Calculated properties

r2SCAN run on Sr2Rh2Al3 (C2/m) finished: Bader partial charge averaged over Sr sites = 1.29 e, Bader partial charge averaged over Rh sites = -2.91 e, Bader partial charge averaged over Al sites = 1.08 e
r²SCAN+rVV10 run on orthorhombic LiMgIn₂Br₅ (Cmc2₁) finished: Bader partial charge averaged over Li sites = 0.89 e, Bader partial charge averaged over Mg sites = 1.72 e, Bader partial charge averaged over In sites = 0.74 e, Bader partial charge averaged over Br sites = -0.82 e
r2SCAN run on Sr2Pt2Ge (C2/c) finished: Bader partial charge averaged over Sr sites = 1.36 e, Bader partial charge averaged over Pt sites = -1.24 e, Bader partial charge averaged over Ge sites = -0.23 e
r²SCAN+rVV10 run on trigonal Sr₃TeS₂ (P-3m1) finished: Bader partial charge averaged over Sr sites = 1.51 e, Bader partial charge averaged over Te sites = -1.45 e, Bader partial charge averaged over S sites = -1.54 e
r2SCAN run on hexagonal BaNi₄Ga₆ (P-6m2) finished: Bader partial charge averaged over Ba sites = 1.15 e, Bader partial charge averaged over Ni sites = -0.49 e, Bader partial charge averaged over Ga sites = 0.13 e
r²SCAN+rVV10 run on trigonal KTlTeCl₆ (P-31c) finished: Bader partial charge averaged over K sites = 0.87 e, Bader partial charge averaged over Tl sites = 0.79 e, Bader partial charge averaged over Te sites = 1.85 e, Bader partial charge averaged over Cl sites = -0.59 e
r²SCAN+rVV10 run on orthorhombic Ba₃VBS₇ (Pnma) finished: Bader partial charge averaged over Ba sites = 1.52 e, Bader partial charge averaged over V sites = 1.59 e, Bader partial charge averaged over B sites = 1.74 e, Bader partial charge averaged over S sites = -1.13 e
r²SCAN+rVV10 run on triclinic C₃₆H₃₄O₂ (P-1) finished: Bader partial charge averaged over C sites = 0.03 e, Bader partial charge averaged over H sites = 0.04 e, Bader partial charge averaged over O sites = -1.17 e
r2SCAN run on Sc3Cu2Au (P4/mmm) finished: Bader partial charge averaged over Sc sites = 1.55 e, Bader partial charge averaged over Cu sites = -1.47 e, Bader partial charge averaged over Au sites = -1.69 e
r²SCAN+rVV10 run on orthorhombic Ba₂CeGaS₅ (Cmc2₁) finished: Bader partial charge averaged over Ba sites = 1.49 e, Bader partial charge averaged over Ce sites = 1.86 e, Bader partial charge averaged over Ga sites = 1.23 e, Bader partial charge averaged over S sites = -1.22 e
r2SCAN run on orthorhombic RhPtAl (Pnma) finished: Bader partial charge averaged over Rh sites = -0.70 e, Bader partial charge averaged over Pt sites = -1.47 e, Bader partial charge averaged over Al sites = 2.18 e
r2SCAN run on cubic MgZrRhCu (F-43m) finished: Bader partial charge averaged over Mg sites = 1.57 e, Bader partial charge averaged over Zr sites = 1.54 e, Bader partial charge averaged over Rh sites = -2.06 e, Bader partial charge averaged over Cu sites = -1.06 e
r2SCAN run on rhombohedral La₂(CN₂)₃ (R-3c) finished: Bader partial charge averaged over La sites = 2.19 e, Bader partial charge averaged over C sites = 1.78 e, Bader partial charge averaged over N sites = -1.62 e
r2SCAN run on triclinic Rb₃Ag₂HP₄O₁₄ (P-1) finished: Bader partial charge averaged over Rb sites = 0.90 e, Bader partial charge averaged over Ag sites = 1.11 e, Bader partial charge averaged over H sites = 0.67 e, Bader partial charge averaged over P sites = 3.85 e, Bader partial charge averaged over O sites = -1.50 e
r2SCAN run on tetragonal TiNi₉Si₂ (P4/mmm) finished: Bader partial charge averaged over Ti sites = 1.45 e, Bader partial charge averaged over Ni sites = -0.26 e, Bader partial charge averaged over Si sites = 0.43 e
r2SCAN run on Ti3MoGa2C2 (P3m1) finished: Bader partial charge averaged over Ti sites = 1.51 e, Bader partial charge averaged over Mo sites = 0.84 e, Bader partial charge averaged over Ga sites = -0.78 e, Bader partial charge averaged over C sites = -1.90 e
r2SCAN run on cubic Zr₆SnTe (Pm-3) finished: Bader partial charge averaged over Zr sites = 0.54 e, Bader partial charge averaged over Sn sites = -1.68 e, Bader partial charge averaged over Te sites = -1.54 e
r2SCAN run on tetragonal Sr₂PdTiO₆ (I4/m) finished: Bader partial charge averaged over Sr sites = 1.63 e, Bader partial charge averaged over Pd sites = 1.55 e, Bader partial charge averaged over Ti sites = 2.31 e, Bader partial charge averaged over O sites = -1.19 e
r2SCAN run on orthorhombic CaMnOS (Pnma) finished: Bader partial charge averaged over Ca sites = 1.55 e, Bader partial charge averaged over Mn sites = 1.29 e, Bader partial charge averaged over O sites = -1.42 e, Bader partial charge averaged over S sites = -1.42 e
r2SCAN run on tetragonal Au₄InSnSb₂ (I4/mmm) finished: Bader partial charge averaged over Au sites = -0.66 e, Bader partial charge averaged over In sites = 0.78 e, Bader partial charge averaged over Sn sites = 0.79 e, Bader partial charge averaged over Sb sites = 0.54 e
r2SCAN run on orthorhombic Zr₂Ni₅Rh (Pbam) finished: Bader partial charge averaged over Zr sites = 1.61 e, Bader partial charge averaged over Ni sites = -0.47 e, Bader partial charge averaged over Rh sites = -0.87 e
r2SCAN run on Zr2Ni3As3 (Pnma) finished: Bader partial charge averaged over Zr sites = 1.68 e, Bader partial charge averaged over Ni sites = -0.12 e, Bader partial charge averaged over As sites = -1.00 e
r2SCAN run on monoclinic K₂ThMo₃O₁₂ (C2/c) finished: Bader partial charge averaged over K sites = 0.89 e, Bader partial charge averaged over Th sites = 2.86 e, Bader partial charge averaged over Mo sites = 2.74 e, Bader partial charge averaged over O sites = -1.07 e
r2SCAN run on rhombohedral Mg₄Pt₃ (R-3m) finished: Bader partial charge averaged over Mg sites = 1.59 e, Bader partial charge averaged over Pt sites = -2.12 e
r2SCAN run on monoclinic K₂NaAsO₄ (P2₁/m) finished: Bader partial charge averaged over K sites = 0.86 e, Bader partial charge averaged over Na sites = 0.88 e, Bader partial charge averaged over As sites = 2.75 e, Bader partial charge averaged over O sites = -1.34 e
r2SCAN run on orthorhombic Cr₇C₃ finished: Bader partial charge averaged over Cr sites = 0.70 e, Bader partial charge averaged over C sites = -1.62 e
r2SCAN run on orthorhombic Y₂Si₃ (Cmcm) finished: Bader partial charge averaged over Y sites = 1.55 e, Bader partial charge averaged over Si sites = -1.03 e
r²SCAN+rVV10 run on monoclinic Bi₂Te₃ (C2/m) finished: Bader partial charge averaged over Bi sites = 0.71 e, Bader partial charge averaged over Te sites = -0.47 e
r2SCAN run on Sr6Ag2O (P21/c) finished: Bader partial charge averaged over Sr sites = 1.10 e, Bader partial charge averaged over Ag sites = -2.51 e, Bader partial charge averaged over O sites = -1.60 e
r2SCAN run on La8Ga2Al (Immm) finished: Bader partial charge averaged over La sites = 0.62 e, Bader partial charge averaged over Ga sites = -1.66 e, Bader partial charge averaged over Al sites = -1.63 e
r²SCAN+rVV10 run on C12H16GaNO5W (P-1) finished: Bader partial charge averaged over N sites = -1.11 e, Bader partial charge averaged over H sites = -0.05 e, Bader partial charge averaged over Ga sites = 1.22 e, Bader partial charge averaged over W sites = 1.56 e, Bader partial charge averaged over C sites = 0.43 e, Bader partial charge averaged over O sites = -1.20 e
r2SCAN run on monoclinic MnFe₂ (C2/m) finished: Bader partial charge averaged over Mn sites = 0.22 e, Bader partial charge averaged over Fe sites = -0.11 e